1. Ti4RuSi3 (I4/mcm): DFT (r2SCAN) shear modulus G 129 GPa, Young's modulus E 312 GPa